DFT results

Crystal	Functional	Result
gallium incorporated in the film on the silicon site surrounded by 6 titanium and 1 silicon atoms (site 13) in sample 8 of silicon contacted with amorphous Ti0.50Si0.50	HSE06 with spin–orbit coupling	segregation energy with respect to a bulk site -0.892 eV; ΔΦBn 0.0462 eV
C migration along the Si⁰–Si³⁺–O path at the Si(110)/SiO2 interface under +4.0% strain (model G, entry 7, Si–Si bond length 2.42 Å, Si–O–Si angle 128°)	PET-MAD (a learned potential)	defect formation energy relative to the atom in c-Si -0.749 eV; E_final − E_initial for the jump 3.96 eV